Nd2BeTiO6 (No. 148) was studied in r2SCAN, where its energy of formation equals -3.37 eV/atom.
Zr2Bi (0 0 1) (No. 139) was studied in r²SCAN+rVV10, where its surface energy equals 1.16 J/m2.
Within r2SCAN, Os3IrB4 (No. 38) is found to have an energy of formation of -0.25 eV/atom.
Within r²SCAN+rVV10, ScAg4 (No. 87) is found to have a net moment of 0.00 μB/atom.